compound; space group; system; measured; functional; remark; result
low quartz (silica); -; -; formation enthalpy = -910.94 kJ/mol, or -3.1471 eV/atom (alpha quartz); PBE; doubtful: it includes the strain energy of another functional's geometry; enthalpy of formation -2.68 eV/atom
In2AlAs2Sb(11-20) surface; No. 156; 4.3-Å-thick slab; -; PBEsol; -; ionization potential (IP) 5.18 eV
lanthanum yttrium aluminum oxide LaYAl2O6; No. 155; neutral vacancy on the lanthanum sublattice, 40-atom simulation cell, with respect to the elemental phases; -; PBE; -; defect formation energy 12.40 eV
SnSi5C6; No. 156; -; -; HSE06@PBE; -; "calculated widest gap in the density of states around EF 1.589 eV; calculated HOMO-LUMO energy gap ΔEHL 1.589 eV"
GeSiN2O; No. 4; -; -; PBE; -; calculated direct band gap 3.895 eV
thorium gallium silicide ThGaSi; No. 119; (1 0 0) surface plane, 4.2-Å-thick slab; -; PBEsol; -; specific surface energy 1.38 J m⁻²
orthorhombic silicon diselenide; No. 72; neutral vacancy on the selenium sublattice, 36-site supercell; undoped SiSe2 (phase not stated): band gap = 2.4 eV; r²SCAN+D3(BJ); -; "calculated widest gap in the density of states around EF 2.026 eV; calculated HOMO-LUMO energy gap ΔEHL 2.026 eV"
Ag-Cu compound AgCu6; No. 12; (0 0 1) surface plane, 5.7-Å-thick slab; -; PBEsol; -; E_vac − EF 4.49 eV